* bare Ir(111), ordered monolayer of the thiol C12H23F3S (R-SH → RS* + ½ H2, R = 12,12,12-trifluorododecyl), 3.14 molecules per nm², 1 per cell: r2SCAN+rVV10 on rev-vdW-DF2 geometries (remark: not checked against measurements; a thicker slab probably binds a little more strongly) grafting energy per molecule from the vapour onto the ungrafted surface (favourable when negative) -3.03 eV
* P at the coincidence boundary between Ir (111) and TiN (001), one solute atom per 1.02 nm², with TiN strained 3.6% and 0.3% to fit a 16:11 surface-cell match at 4.3° rotation: RPBE (remark: the same calculation in r2SCAN missed its lab check; an idealized interface, with no sites tried inside the TiN) Δ(2γ_int) per solute atom in the Rice-Wang model, solute on the TiN fracture surface (negative = embrittling) 0.11 eV